DFT results

At the DFT-HSE06 level, Ni-site Zn in rhombohedral In4Ni2Mg in R-3m, rhombohedral (1-in-8 replacement) shows a DOS within ~0.4 eV of EF of 0.354 states/eV per atom.
According to r²SCAN+SOC, a neutral Ti-on-Hf antisite in HfTi6Sn4 in R-3m (44-atom cell) has a DOS within ~0.4 eV of EF of 0.964 states/eV per atom.
At the LAK level, hexagonal Mg6Ba2Ge3 in P-62m, hexagonal shows a DOS within ~0.4 eV of EF of 0.330 states/eV per atom.
At the DFT-PBEsol level, Zr-site Sc in orthorhombic Al3Zn3Zr2 in Pmmm, orthorhombic (1-in-8 replacement) shows a DOS within ~0.4 eV of EF of 0.297 states/eV per atom.
At the DFT-r2SCAN level, Ge substituting for Ir (site 1 of 2) in TaIr in Pmma (1 in 12) shows a DOS within ~0.4 eV of EF of 0.690 states/eV per atom.
According to r²SCAN+D3(BJ), In-site Hg in tetragonal InAg2Au in I-4m2, tetragonal (1-in-8 replacement) has a DOS within ~0.4 eV of EF of 0.300 states/eV per atom.
According to DFT-r2SCAN, a neutral Pt-site vacancy (site 1 of 4) in tetragonal Cu2Pt9Mo in P4/mmm, tetragonal (48-atom supercell) has a DOS within ~0.4 eV of EF of 0.924 states/eV per atom.
At the r²SCAN+D3(BJ)-ATM level, a neutral C-site vacancy (next to 4 Nb and 2 Ta) in triclinic VNb4TaC3 in P1, triclinic (36-atom supercell) (remark: doubtful: the average over energy may be far from the value at the Fermi level itself, and can even change the other way) shows a DOS within ~0.4 eV of EF of 0.464 states/eV per atom.
At the DFT-PBEsol level, Nb substituting for Hf in HfCr2Al5 in C2/m (1 in 4) (remark: doubtful) shows a DOS within ~0.4 eV of EF of 0.647 states/eV per atom, a spin polarization near the Fermi level of 1.65 %, a M_tot per cell of 0.150 μ_B and a largest on-site spin moment of 2.040 μ_B.
At the DFT-PBEsol level, a neutral Ar interstitial in Sc3S2 in R-3m (35-atom cell) shows a DOS within ~0.4 eV of EF of 0.667 states/eV per atom.
According to DFT-r2SCAN, ErAu2Sn in I4/mmm has a DOS within ~0.4 eV of EF of 0.881 states/eV per atom, a spin polarization near the Fermi level of -64.62 % and a largest on-site spin moment of 2.783 μ_B.
At the HSEsol level, a neutral Ti-site vacancy (site 4 of 4) in monoclinic Ti6NbZrSi8 in P2/m, monoclinic (32-atom supercell) shows a DOS within ~0.4 eV of EF of 0.421 states/eV per atom.